Simulation summary

formula  symmetry  case  method  remark  result
ScZr$_{4}$Se$_{8}$  R$\bar{3}$m, #166  neutral Sc interstitial (Sc$_\text{i}$), simulation box of 26 atoms  DFT (PBEsol)  -  density of electronic states g(E) within roughly 0.4 eV on either side of the Fermi level 0.459 states/eV per atom
Cd4HgS3Se2  Imm2  -  DFT (PBEsol)  -  hole effective mass m$_{h}$* harmonically averaged over directions 0.136 mₑ
Mg$_{2}$GaBiN$_{4}$  Pmc2$_{1}$, #26  -  PET-OMAD-S+D3(BJ) (machine-learned potential)  -  θ$_{D}$ from the mean sound velocity 443.2 K
Fe  -  thin (0001)-oriented layer, thickness ≈ 8 Å, Ag substituted for the outermost Fe  DFT (LDA)  -  magnetic moment 0.25 μB per atom
Ir$_{2}$MnTe$_{6}$(010) slab  C2/m, #12  film thickness 7.9 Å  DFT (PBEsol)  -  surface energy per unit area 1.02 J/m2
Ca2MnPd3As4  P-4m2  -  r²SCAN+rVV10  -  density of electronic states g(E) within roughly 0.4 eV on either side of the Fermi level 0.353 states/eV per atom; spin polarisation of the electronic states near the Fermi level 1.66 %; maximum atom-resolved spin moment 4.042 μB
RhCuSe$_{4}$(100) slab  P2/m, #10  film thickness 19.2 Å  DFT (r2SCAN)  -  density of electronic states g(E) within roughly 0.2 eV on either side of the Fermi level 0.460 states/eV per atom
ordered Hf$_{0.5}$Zr$_{0.5}$CoNiZn  P$\bar{4}$m2, #115  -  r²SCAN+rVV10  -  volume per atom 13.4 Å3/atom
ordered MgHf$_{0.5}$Zr$_{0.5}$N$_{2}$  P2/m, #10  Li-for-Mg substitution (LiMg) (site 1 of 2), on 1 of 8 sublattice sites  DFT (PBEsol)  -  substitution energy E$_{sub}$ 2.00 eV
hexagonal diamond Si  -  substitutional Ag (AgSi), on 1 of 48 sublattice sites  hybrid DFT (HSE06)  -  maximum atom-resolved spin moment 0.075 μB
CaMnRuGe$_{2}$(100) slab  I$\bar{4}$m2, #119  film thickness 4.0 Å  DFT (PBEsol)  -  magnetic moment 0.74 μB per atom
Sc2Se3  R-3  neutral Sc vacancy (site 2 of 3), 40-atom cell, Sc-rich  hybrid DFT (HSE06)  doubtful: it includes the strain energy of another functional's geometry  E$_{f}$ 8.85 eV